Simulation summary

crystal & symmetry & system & method & result \\
\hline
PbAg$_{2}$SnS$_{4}$ & Imma & - & PET-MAD-S 1.6 (machine-learned potential) & volume 21.5 Å³ per atom \\
SrGaTaO$_{5}$ & C2/c & under uniaxial strain of -1.5% in the [010] direction & r2SCAN & volume 13.6 Å³ per atom \\
Ba2RuPdZn & Imm2 & - & MACE-MPA-0 (machine-learned potential) & shear modulus (Hill average) 16.81 GPa; Young's modulus (Hill average) 44.69 GPa; Poisson's ratio (Hill average) 0.330; longitudinal speed of sound in a polycrystal 3.079 km/s; transverse speed of sound in a polycrystal 1.552 km/s; elastic Debye temperature 174.8 K \\
Pt$_{3}$O$_{8}$ & R$\bar{3}$ & - & TM & volume 10.6 Å³ per atom \\